Computed values

## hexagonal Al3B5C (P-62m)
GGA-PBE results
energy of formation: 0.12 eV per atom

## Ca3SeS2 (P-3m1)
r²SCAN results
energy of formation: -2.41 eV per atom

## monoclinic Na2LiScO2N6 (Cm)
r²SCANh results
energy of formation: -1.10 eV per atom

## LuYRh4B4 (F222)
r²SCAN results
energy of formation: -0.73 eV per atom

## tetragonal CdKAs (P4/nmm)
HSEsol results
energy of formation: -0.50 eV per atom

## Ac2FeAlO6 (Cmmm)
r²SCAN+U results
energy of formation: -3.26 eV per atom

## monoclinic CrLiK2I6 (C2/m)
r²SCAN+rVV10 results
energy of formation: -1.13 eV per atom

## BaAg2O2 (I41/amd)
r²SCAN results
energy of formation: -1.28 eV per atom

## orthorhombic MgCuO2 (Pmma)
r²SCAN results
energy of formation: -1.83 eV per atom

## tetragonal WCrGaO6 (P42nm)
r²SCAN+U results
energy of formation: -2.23 eV per atom

## rhombohedral Cs6OTeBr2 (R3)
r²SCAN+rVV10 results
energy of formation: -1.51 eV per atom

## trigonal Co2Ba3H12 (P-3m1)
GGA-PBE results
energy of formation: -0.42 eV per atom

## SrTeO3 (R3m)
r²SCAN results
energy of formation: -1.91 eV per atom

## Ti2WIn (Fm-3m)
r²SCAN results
energy of formation: -0.11 eV per atom

## cubic ZnLi2Ge (F-43m)
GGA-PBE results
energy of formation: -0.33 eV per atom

## orthorhombic CrLi3H2O2 (Cmmm)
PBE0 results
energy of formation: -1.43 eV per atom

## tetragonal Zr2La3SbSe2 (P4/mmm)
GGA-PBE results
energy of formation: -1.16 eV per atom

## scheelite WSrO4
r²SCAN results
energy of formation: -2.89 eV per atom
measured: formation enthalpy = -393 kcal/mol (298 K)

## monoclinic OsLiCs2O6 (Cm)
r²SCAN results
energy of formation: -1.42 eV per atom

## rhombohedral Sc2S3O12 (R32)
GGA-PBE results
energy of formation: -2.02 eV per atom
measured: Sc2S3O12 (R-3): formation enthalpy = -881 kcal/mol (298 K, solution calorimetry)

## tetragonal NbMnCsSe4 (I-4)
r²SCAN results
energy of formation: -1.08 eV per atom

## KLi2SrAs2 (P-3m1), no spin
r²SCAN results
energy of formation: -0.82 eV per atom

## Tl2ScInTe4 (I-42m)
r²SCAN+rVV10 results
energy of formation: -0.70 eV per atom

## tetragonal U2SbN2 (I4/mmm)
GGA-PBE results
energy of formation: -1.18 eV per atom